Calculated properties

crystal  system  theory  remark  result
amorphous In-Ga-Zn oxide (In:Ga:Zn = 2:1:1)  O atom (bonded to 2 In and 1 Ga; 3.50 Å from the defect) at an O vacancy (charge +2; the missing O was bonded to 2 In and 1 Zn; nearest metals In at 2.2 Å, Zn at 2.4 Å, In at 2.4 Å, In at 3.1 Å and Zn at 3.2 Å)  HSE06 on r2SCAN geometries  such values missed their lab check; a learned potential made the glass  quadrupole coupling C_Q of ¹⁷O 6.05 MHz
a-InGaZnO (In:Ga:Zn = 5:1:3)  O atom (bonded to 3 In; 2.89 Å from the defect) at an O vacancy holding two H (charge +2; as one H on metal and a hydroxyl; the missing O was bonded to 3 In and 1 Zn; nearest metals In at 2.1 Å, In at 2.1 Å, In at 2.6 Å, Zn at 2.7 Å and In at 3.6 Å)  r²SCAN  such values missed their lab check; a learned potential made the glass; includes a lasting rearrangement of the glass  quadrupole coupling C_Q of ¹⁷O 4.65 MHz; field-gradient asymmetry η 0.73
a-InGaZnO (In:Ga:Zn = 3:1:2)  O atom (neighbours Zn at 2.02 Å (which has 4 O), In at 2.15 Å (5 O), In at 2.17 Å (6 O), Zn at 2.23 Å (5 O); 3.23 Å from the defect) at an O vacancy holding one H (charge +1; as H on metal; the missing O was bonded to 2 In and 2 Zn; nearest metals Zn at 1.8 Å, In at 2.1 Å, In at 2.5 Å, Zn at 2.6 Å and In at 3.1 Å)  HSE06 on r2SCAN geometries  such values missed their lab check; a learned potential made the glass  quadrupole coupling C_Q of ¹⁷O 4.19 MHz; field-gradient asymmetry η 0.28
amorphous InGaZnO4  O atom (neighbours Ga at 1.87 Å (which has 4 O), Zn at 2.07 Å (2 O), In at 2.16 Å (5 O), Zn at 2.17 Å (4 O); 3.56 Å from the defect) at an O vacancy holding one H (charge -1; as H on metal; the missing O was bonded to 1 Ga and 2 Zn; nearest metals Zn at 1.9 Å, Ga at 2.0 Å, Zn at 2.1 Å, Ga at 2.6 Å and Zn at 2.9 Å)  HSE06 on r2SCAN geometries  such values missed their lab check; a learned potential made the glass; metals trap two of the electrons, and in HSE06 such forms are almost never as stable as charge +1; includes a lasting rearrangement of the glass  quadrupole coupling C_Q of ¹⁷O 3.41 MHz; field-gradient asymmetry η 0.45
a-InGaZnO (In:Ga:Zn = 1:4:1)  O atom (bonded to 2 In and 1 Ga; 3.99 Å from the defect) at an O vacancy holding one H (charge -1; as H on metal; the missing O was bonded to 1 In and 2 Ga; nearest metals Ga at 1.4 Å, In at 1.9 Å, Ga at 2.1 Å, In at 3.4 Å and Ga at 3.5 Å)  LAK on r2SCAN geometries  such values missed their lab check; a learned potential made the glass; metals trap two of the electrons, and in HSE06 such forms are almost never as stable as charge +1  quadrupole coupling C_Q of ¹⁷O 4.18 MHz
a-InGaZnO (In:Ga:Zn = 3:2:1)  O atom (bonded to 1 In and 2 Ga at 1.88 to 2.17 Å), pristine structure from quench run 1  LAK on r2SCAN geometries  such values missed their lab check; a learned potential made the glass  quadrupole coupling C_Q of ¹⁷O 3.65 MHz
a-InGaZnO (In:Ga:Zn = 1:3:2)  O atom (bonded to 2 Ga and 1 Zn at 1.81 to 1.91 Å), pristine structure from quench run 1  r²SCAN  such values missed their lab check; a learned potential made the glass  quadrupole coupling C_Q of ¹⁷O 5.04 MHz; field-gradient asymmetry η 0.25
a-InGaZnO (In:Ga:Zn = 4:2:3)  O atom (bonded to 2 In and 1 Zn at 1.90 to 2.10 Å), pristine structure from quench run 6  HSE06 on r2SCAN geometries  such values missed their lab check; a learned potential made the glass  quadrupole coupling C_Q of ¹⁷O 6.30 MHz
In-Ga-O in the amorphous phase (In:Ga at. ratio 3:1)  O atom (bonded to 3 In and 1 Ga; 2.60 Å from the defect) at interstitial H (charge +1; as a hydroxyl; nearest metals Ga at 2.4 Å, In at 2.5 Å, Ga at 2.5 Å, In at 2.6 Å and In at 3.3 Å)  HSE06 on r2SCAN geometries  such values missed their lab check; a learned potential made the glass  quadrupole coupling C_Q of ¹⁷O 2.30 MHz
Ga-Zn-O in the amorphous phase (Ga:Zn at. ratio 1:2)  O atom (bonded to 2 Ga and 1 Zn; 2.52 Å from the defect) at interstitial H (charge +1; as a hydroxyl; nearest metals Ga at 2.4 Å, Zn at 2.5 Å, Zn at 2.6 Å, Ga at 2.8 Å and Zn at 3.1 Å)  HSE06 on r2SCAN geometries  such values missed their lab check; a learned potential made the glass  quadrupole coupling C_Q of ¹⁷O -4.66 MHz
In-Zn-O in the amorphous phase (In:Zn at. ratio 5:1)  O atom (bonded to 3 In; 3.28 Å from the defect) at interstitial H (charge +1; as a hydroxyl; nearest metals In at 2.6 Å, In at 2.7 Å, In at 2.7 Å, In at 2.8 Å and In at 3.0 Å)  HSE06 on r2SCAN geometries  such values missed their lab check; a learned potential made the glass  quadrupole coupling C_Q of ¹⁷O 5.94 MHz
a-InGaZnO (In:Ga:Zn = 2:2:1)  O atom (bonded to 2 In and 1 Ga; 2.90 Å from the defect) at interstitial H (charge -1; as H on metal; nearest metals In at 1.7 Å, Ga at 2.5 Å, Ga at 2.6 Å, Ga at 3.3 Å and Ga at 3.3 Å)  LAK on r2SCAN geometries  such values missed their lab check; a learned potential made the glass; the structure isn't a minimum in HSE06; usually not the lowest form at this charge  quadrupole coupling C_Q of ¹⁷O 4.80 MHz